Calculated properties

Mn2CoB2 (space group P4/mbm), (301) surface by r2SCAN -> E_surf 2.93 J m-2
Ca2CdP2 (space group Cmc21) by a search for surface states (r2SCAN) -> calculated energy depth to which empty surface states extend into the bandgap 0.10 eV, calculated energy by which filled surface states extend into the bandgap 0.00 eV, calculated part of the energy gap Eg taken up by surface states 0.10 eV
CaIn (space group Pm-3m) by r2SCAN -> shear modulus G 20 GPa, Young's modulus E 52 GPa
NbAs (niobium arsenide) (space group Fm3̄m) by r2SCAN -> heat of formation -0.34 eV per atom